First-principles data

monoclinic HfO2 [P21/c], Ba on Hf's site next to F on O's site, on the O site with 3 Hf neighbours at a mean 2.08 Å, net spin 1 μB at charge +2 and 0 μB at charge +1 | HISS (remark: such barriers missed their lab check, and real ones can be far lower) | classical thermal barrier for electron capture from the 1D configuration-coordinate model, starting charge state +2 2.40 eV
3C-carborundum, Si self-interstitial, total spin moment of 1 μB in the +3 charge state and 2 μB in the +2 charge state | r2SCAN (remark: the spin is unsure; depends on the cell's size; from an extrapolated curve; such barriers missed their lab check, and real ones can be far lower) | classical thermal barrier for electron capture from the 1D configuration-coordinate model, starting charge state +3 0.29 eV | ΔE$_{b}$ for hole capture, q = +2 (classical, from potential energy curves along the configuration coordinate) 2.41 eV
ZB gallium monoarsenide, vacancy–C complex ($\mathrm{V_{As}}$–$\mathrm{C_{As}}$), total spin moment of 1 μB in the -1 charge state and 0 μB in the -2 charge state | r2SCAN (remark: one charge is never the lowest (negative U); the pair isn't bound at some charges; one vibration describes it poorly; the carrier changes its orbital on the way; such barriers missed their lab check, and real ones can be far lower) | classical thermal barrier for electron capture from the 1D configuration-coordinate model, starting charge state -1 0.17 eV | nonradiative electron capture barrier in the Marcus approximation, charge state -1 before capture 0.11 eV | hole capture barrier from Marcus theory (initial charge state -2) 0.10 eV
wurtzite aluminium nitride, Re incorporated on the Al sublattice, total magnetic moment 5 μB for q = -1 and 4 μB for q = -2, metastable configuration at q = -2 | HSE06 (remark: such barriers missed their lab check, and real ones can be far lower) | classical thermal barrier for electron capture from the 1D configuration-coordinate model, starting charge state -1 0.03 eV | nonradiative electron capture barrier in the Marcus approximation, charge state -1 before capture 0.03 eV
wurtzite zinc monoxide [#186], Os incorporated on the Zn sublattice, total spin moment of 1 μB in the +3 charge state and 0 μB in the +2 charge state | HISS (remark: such barriers missed their lab check, and real ones can be far lower) | classical thermal barrier for electron capture from the 1D configuration-coordinate model, starting charge state +3 0.36 eV | nonradiative electron capture barrier in the Marcus approximation, charge state +3 before capture 0.38 eV | hole capture barrier from Marcus theory (initial charge state +2) 0.03 eV
bixbyite In2O3 [Ia-3], F on O's site next to a vacancy of In, on the In site with 6 O neighbours at a mean 2.19 Å, net spin 2 μB at charge +2 and 1 μB at charge +1 | r2SCAN (remark: the same atoms are lower as another defect; one charge would lose its carrier to a band; the host also self-traps holes; such barriers missed their lab check, and real ones can be far lower) | ΔE$_{b}$ for hole capture, q = +1 (classical, from potential energy curves along the configuration coordinate) 0.14 eV
corundum (aluminum(III) oxide), interstitial N, total spin moment of 2 μB in the +1 charge state and 1 μB in the 0 charge state | HSE06 (remark: the same atoms are lower as another defect; such barriers missed their lab check, and real ones can be far lower) | ΔE$_{b}$ for hole capture, q = 0 (classical, from potential energy curves along the configuration coordinate) 0.22 eV | hole capture barrier from Marcus theory (initial charge state 0) 0.07 eV
hexagonal gallium mononitride, vacancy–O complex ($\mathrm{V_{Ga}}$–$\mathrm{O_{N}}$), total spin moment of 1 μB in the +1 charge state and 2 μB in the 0 charge state | HISS (remark: the spin is unsure; may be a broken-symmetry spin state; such barriers missed their lab check, and real ones can be far lower) | ΔE$_{b}$ for hole capture, q = 0 (classical, from potential energy curves along the configuration coordinate) 0.14 eV | hole capture barrier from Marcus theory (initial charge state 0) 0.13 eV